TaSr6Se8 in Fm-3m, #225 was studied in SOGGA, where its near-Fermi-level density of states (DOS, window half-width ≈ 0.4 eV) equals 0.433 states/eV per atom.
Within rev-vdW-DF2, YNi4Si6 in I-42m is found to have a near-Fermi-level density of states (DOS, window half-width ≈ 0.4 eV) of 0.407 states/eV per atom.
Within HSE06, Co2Ti5 in C2/c, #15 (uniaxial strain ε = -1% along [010]) (remark: doubtful: the average over energy may be far from the value at the Fermi level itself, and can even change the other way) is found to have a near-Fermi-level density of states (DOS, window half-width ≈ 0.4 eV) of 0.439 states/eV per atom.
Within r2SCAN+rVV10, Sb3Ga3N5As in P3m1, #156 (+1% (0001) biaxial strain) is found to have a near-Fermi-level density of states (DOS, window half-width ≈ 0.4 eV) of 0.212 states/eV per atom.
Within HSE06, AlNiLa2O6 in R-3, #148 (spin-unpolarized) is found to have a near-Fermi-level density of states (DOS, window half-width ≈ 0.4 eV) of 0.283 states/eV per atom.
Within r2SCAN, BiSn4Nb4Sb3 in I4mm, #107 is found to have a near-Fermi-level density of states (DOS, window half-width ≈ 0.4 eV) of 0.288 states/eV per atom.
AuAg3Ti4Zr4 in I4mm, #107 was studied in r2SCAN, where its near-Fermi-level density of states (DOS, window half-width ≈ 0.4 eV) equals 0.805 states/eV per atom.
Fe7Pd3 in C2/m, #12 (spin-unpolarized) was studied in r2SCAN, where its near-Fermi-level density of states (DOS, window half-width ≈ 0.4 eV) equals 1.747 states/eV per atom and its energy relative to the ferromagnetically initialized state equals 1129 meV per Fe atom.
CoTaSe5 in Cmcm, #63 (same cell size and shape as TaCoTe5) was studied in LDA (remark: doubtful: the cells may be in different spin or electronic states, so their differences needn't come from the stated change), where its near-Fermi-level density of states (DOS, window half-width ≈ 0.4 eV) equals 0.680 states/eV per atom.
Within r2SCAN, Ni3CoCa2 in C2/m, #12 (uniaxial strain ε = +2.4% along [010]) is found to have a near-Fermi-level density of states (DOS, window half-width ≈ 0.4 eV) of 0.732 states/eV per atom, a maximum local spin moment of 1.805 μB, a strain-induced change in total energy of 2.804 meV per atom and a σ_uniaxial (tensile > 0) of 2.381 GPa.
Within r2SCAN+SOC, Sr2Cu2O5 in Pbam is found to have a near-Fermi-level density of states (DOS, window half-width ≈ 0.4 eV) of 0.466 states/eV per atom.
Within vdW-DF2, NiTi4InSe8 in F-43m, #216 is found to have a near-Fermi-level density of states (DOS, window half-width ≈ 0.4 eV) of 0.727 states/eV per atom, a spin polarisation of the electronic states near the Fermi level of 59.99 % and a maximum local spin moment of 0.672 μB.